crystal & symmetry & case & theory & remark & result \\
\hline
am-Ga2O3 & - & Ga atom (bonded to 4 O; 3.54 Å from the defect) at interstitial H (charge +1; as a hydroxyl; nearest metals Ga at 2.4 Å, Ga at 2.4 Å, Ga at 2.8 Å, Ga at 3.0 Å and Ga at 3.3 Å) & r2SCAN meta-GGA & such values missed their lab check; a learned potential made the glass & C_Q(⁷¹Ga) -13.9 MHz; quadrupole asymmetry parameter η 0.72 \\
gallium zinc oxide (amorphous, 2 Ga per 1 Zn) & - & Ga atom (bonded to 4 O; 3.17 Å from the defect) at an O vacancy with one H 3.5 Å away (charge -1; as H on metal; the missing O was bonded to 2 Ga and 1 Zn; the metals nearest to the vacant site are Ga at 1.3 Å, Ga at 1.8 Å, Zn at 2.1 Å, Ga at 3.2 Å and Ga at 3.5 Å) & LAK on r2SCAN geometries & such values missed their lab check; a learned potential made the glass; metals trap two of the electrons & C_Q(⁷¹Ga) 30.7 MHz \\
ordered Mg0.75Cd0.25Te & P-43m, no. 215 & nitrogen incorporated on the tellurium sublattice, chemically ordered alloy & DD-RSH-CAM & a further charge may be stable; a lower state may be missing; this method missed its lab check & lowest thermodynamically stable charge state -1 e \\
indium gallium oxide (amorphous, 1 In per 1 Ga) & - & O atom (bonded to 3 In; 3.56 Å from the defect) at interstitial H (charge -1; as a hydroxyl; nearest metals Ga at 2.3 Å, In at 2.6 Å, In at 2.7 Å, Ga at 2.7 Å and Ga at 2.7 Å) & HSE06 on r2SCAN geometries & such values missed their lab check; a learned potential made the glass; metals trap two of the electrons, and in HSE06 such forms are almost never as stable as charge +1; includes a lasting rearrangement of the glass; the sign means little, as η is near 1 & ¹⁷O C_Q -3.84 MHz \\
monoclinic ZrO2 & P21/c & Ga on Zr's site next to N on O's site, charge -1, spin 1/2, on the O site with 3 Zr at a mean 2.09 Å, about C1 symmetry, nucleus: O with 1 Ga at 1.93 Å and 2 Zr at 2.01 to 2.13 Å, 2.82 Å from the atom with the most spin & DD-PBE0 on HSE06 geometries & this charge is never the stable one & Fermi contact hyperfine coupling a_iso of ¹⁷O -4.00 MHz; ¹⁷O anisotropic hfi parameter (A∥ − a)/2 -2.15 MHz; ¹⁷O quadrupole coupling constant -1.96 MHz; net spin within the atom's Voronoi cell 0.011 electrons \\
hydroxylated monoclinic HfO2(-111) surface (2.3 terminal OH/nm², 2.3 bridging OH/nm²) & - & surface Hf atom (bonded to 6 O, and to N of the adsorbate; 1.8 Å below the adsorbate-free surface's top heavy atom) beside the adsorbed product of the step O-Sn(NMe2)3* + H2O → O-Sn(NMe2)2(OH)* + HNMe2 (earlier: Sn(NMe2)4 binds at O-H and loses NMe2 as HNMe2), coverage = 0.76/nm2 & r2SCAN ΔSCF on r2SCAN+rVV10 geometries & its lab check passed, but had no case like this; its calibration, in a metal, may not carry over; the product may have lower forms; less sure for a transition metal in a compound & Hf 4f7/2 BE (vs. E_vac of the adsorbate-free surface, one-point calibration to experiment) 21.41 eV \\
Zr-O bond breaking by HF2⁻(aq) in ZrO2 modeled as a Zr(OH)F2-OZr(OH)3 cluster & - & 1 M etchant, 3 extra explicit solvent waters, competing path to the lowest found, bond from metal to incoming group forms first & ωB97M-V/SMD//B3LYP-D4 & this method missed its lab check; the metal has fewer neighbors than in many solids, so may react far more easily than its film; the metal may hold too few waters; ωB97M-V's barriers on metals are below measured ones; forms with a further bridge, which can be much lower, were left out & Gibbs free energy of activation ΔG‡ at 25 °C for the greatest climb from the reactants or any previously reached minimum 45.7 kJ mol⁻¹ \\
short-circuited Ru(0001)/Pca2_1-ZrO2(111)/Ru(0001) heterostructure & - & 6 cation planes thick, hcp Ru strained to fit the film, abrupt single-domain model, polarization counted from cubic fluorite, with 1/2 O added for each outermost cation at its top interface, polarized away from the top interface & PBEsol with a finer k-mesh on r2SCAN+rVV10 geometries & not checked against measurements; includes any change in the interface's reconstruction & uncorrected ΔE_ox (stoichiometric → oxidised interface, vs. O2 at 0 K) -2.32 eV per O added \\
an O vacancy with added N near the interface of amorphous ZrO2 on amorphous SiO2 & - & 0.3 Å into the amorphous ZrO2 from interface 1 & HSE06 hybrid DFT & one site in one model; not checked against measurements & nitrogen binding energy (positive when bound, relative to the free atom) for a charge-conserving reaction at q = +1 4.20 eV; nitrogen binding energy (positive when bound, relative to the free atom) for a charge-conserving reaction at q = 0 4.83 eV; E_b(N) at E_F = E_C of a-ZrO2 (vs. free N atom, E_b > 0 means bound) 8.20 eV \\
hydroxylated anatase TiO2(001), with 4.7 terminal OH per nm² & - & reaction O-H* + SiH3(NiPr2) → O-SiH3* + HNiPr2 (first ligand exchange), 1.28 nm² cell & HSE06-D3(BJ)//r2SCAN+rVV10 & r2SCAN+rVV10 missed its lab check on barriers; a barrierless path may exist; a higher saddle may lie on the way; the saddle covers only a later part of the step & forward barrier from the beginning of the reaction path 0.04 eV; E_TS relative to separated reactants -0.97 eV; energetic span of the reaction path, desorption included (largest rise from any state to a later one) 0.55 eV \\
gallium zinc oxide (amorphous, 1 Ga per 2 Zn) & - & O atom (neighbours Ga at 1.93 Å (which has 3 O), Zn at 1.94 Å (4 O), Zn at 1.99 Å (4 O), Zn at 2.04 Å (3 O); 2.41 Å from the defect) at an O vacancy holding two H (charge 0; as two H on metals; the missing O was bonded to 1 Ga and 3 Zn; nearest metals Ga at 1.7 Å, Zn at 2.2 Å, Zn at 2.4 Å, Zn at 2.5 Å and Zn at 3.3 Å) & HSE06 on r2SCAN geometries & such values missed their lab check; a learned potential made the glass; includes a lasting rearrangement of the glass & ¹⁷O C_Q -2.53 MHz; quadrupole asymmetry parameter η 0.35 \\
hydroxylated (101) face of α-cristobalite SiO2 with 4.9 OH nm⁻² present as single silanols & - & loss peak (mostly the bend of OH bonded to Hf and Si) in the infrared difference spectrum (after less before, reacting groups only, field normal to the surface, 20 cm-1 line width) of the step O-HfCl3* + H2 → O-HfHCl2* + HCl (earlier: HfCl4 binds at O-H and loses Cl as HCl), in-plane cell area of 1.6 nm² & r2SCAN+rVV10 & such values missed their lab check in r2SCAN+rVV10; the product may have lower forms & harmonic normal-mode frequency 1136 cm⁻¹ \\
corundum (Al2O3) & - & complex formed by zinc incorporated on the aluminum sublattice and nitrogen incorporated on the oxygen sublattice, -1 charge state, S = 1/2, symmetry close to C1 & DD-PBE0 on HSE06 geometries & - & summed spin population Σρ(Al) 0.00 electrons; summed spin population Σρ(N) 0.81 electrons; summed spin population Σρ(O) 0.14 electrons; summed spin population Σρ(Zn) 0.04 electrons \\
amorphous In-Ga-Zn oxide (In:Ga:Zn = 10:1:1) & - & Ga atom (bonded to 4 O at 1.84 to 1.89 Å), defect-free, quenched sample 5 & HSE06 on r2SCAN geometries & such values missed their lab check; a learned potential made the glass & C_Q(⁷¹Ga) -16.6 MHz \\
indium zinc oxide (amorphous, 1 In per 2 Zn) & - & O atom (neighbours Zn at 1.98 Å (which has 4 O), Zn at 2.04 Å (4 O), Zn at 2.06 Å (4 O), In at 2.17 Å (6 O)), non-defective cell, melt-quench realization 7, spectrum broadened by 1 eV, photon energies calibrated using the experimental ZnO peak & LAK with a full core hole on r2SCAN geometries & such values missed their lab check; a learned potential made the glass & O K-edge absorption onset at a cross section of 0.25 Mb 531.83 eV; centre of gravity of the oxygen K-edge X-ray absorption spectrum over 528–548 eV 538.24 eV; energy of the 1st of 3 peaks in the oxygen K-edge X-ray absorption spectrum 533.4 eV; O K-edge XAS peak position (peak 2 of 3) 537.1 eV; O K-edge absorption peak energy (3rd of 3 peaks) 544.3 eV \\
gaseous Rh(C5Me5) & - & name: (pentamethylcyclopentadienyl)rhodium & binary-encounter-Bethe (BEB) theory on G0W0 levels//ωB97X-D3(BJ) & not checked against measurements & Maxwellian-averaged ionization rate coefficient at an electron temperature of 2 eV 3.5e-15 m³/s; Maxwellian-averaged ionization rate coefficient at an electron temperature of 3 eV 1.7e-14 m³/s; Maxwellian-averaged ionization rate coefficient at an electron temperature of 5 eV 7.4e-14 m³/s; Maxwellian-averaged ionization rate coefficient at an electron temperature of 10 eV 3e-13 m³/s \\